Computed values

We ran ωB97M-V/SMD//B3LYP-D4 on Si–O bond cleavage in Si(OSiH$_3$)F$_2$-OSiH$_3$ (a cluster model of SiO$_2$) by HF$_2$⁻ in aqueous solution (2 extra explicit H2O, [etchant] = 1 M, associative pathway) (remark: this method missed its lab check) and found that its electronic energy of the third intermediate relative to the separated reactants (adduct) is -87.0 kJ/mol, its electronic energy of the fourth transition state relative to the separated reactants (Si-O breaks) is -71.0 kJ/mol and its electronic energy of the product complex relative to the separated reactants is -82.8 kJ/mol.
We ran ωB97M-V/SMD//B3LYP-D4 on the reaction of water with Ge(OH)$_3$-OSiH$_3$ (SiGe oxide cluster model) that breaks the Ge–O bond in aqueous solution (+2 explicit H2O, pure H2O, associative) (remark: this method missed its lab check) and found that its electronic energy of the third intermediate relative to the separated reactants (adduct) is -20.1 kJ/mol, its electronic energy of the fourth transition state relative to the separated reactants (Ge-O breaks) is -18.1 kJ/mol and its electronic energy of the product complex relative to the separated reactants is -38.2 kJ/mol.
When neutral aqueous hydrolysis of Si(OH)$_2$F–OSi(OH)$_3$ (a cluster mimicking SiO$_2$) at the Si–O bond (+2 explicit H2O, pure H2O, associative) is calculated with ωB97M-V/SMD//B3LYP-D4 (remark: this method missed its lab check), the electronic energy of the third intermediate relative to the separated reactants (adduct) is -18.1 kJ/mol, the electronic energy of the fourth transition state relative to the separated reactants (Si-O breaks) is -15.8 kJ/mol and the electronic energy of the product complex relative to the separated reactants is -47.7 kJ/mol.
When aqueous Zr-O scission with H$_3$PO$_4$ as the etching species (Zr(OH)$_3$-OZr(OH)$_3$ cluster for ZrO$_2$) (1 M etchant, 2 more waters treated explicitly, bond from the metal to the incoming group forms first) is calculated with ωB97M-V/SMD//B3LYP-D4 (remark: this method missed its lab check; includes the metal's uptake of water; the metal may hold too few waters; forms with a further bridge, which can be much lower, were left out), the electronic energy of the third intermediate relative to the separated reactants (with the bond whole and a new group other than water on the metal) is -214.2 kJ/mol, the electronic energy of the fourth transition state relative to the separated reactants (Zr-O breaks) is -163.7 kJ/mol and the electronic energy of the product complex relative to the separated reactants is -164.6 kJ/mol.
We ran ωB97M-V/SMD//B3LYP-D4 on the aqueous cleavage of the Si-O bond of the silicon oxynitride cluster model Si(NH$_2$)$_3$-OSiH$_3$ by HF$_2$⁻ with NH$_4$⁺ (reactants plus 3 explicit H2O, preformed etchant complex conc. 1 M, associative mechanism) (remark: this method missed its lab check) and found that its electronic energy of the third intermediate relative to the separated reactants (adduct) is -125.1 kJ/mol, its electronic energy of the fourth transition state relative to the separated reactants (Si-O breaks and H transfer) is -57.0 kJ/mol and its electronic energy of the product complex relative to the separated reactants is -107.2 kJ/mol.
We ran ωB97M-V/SMD//B3LYP-D4 on neutral aqueous hydrolysis of Si(OSiH$_3$)(OH)$_2$–OH (a cluster mimicking SiO$_2$) at the Si–O bond (+3 explicit H2O, pure H2O, associative) (remark: this method missed its lab check) and found that its electronic energy of the third intermediate relative to the separated reactants (adduct) is -11.1 kJ/mol, its electronic energy of the fourth transition state relative to the separated reactants (Si-O breaks) is -3.2 kJ/mol and its electronic energy of the product complex relative to the separated reactants is -39.3 kJ/mol.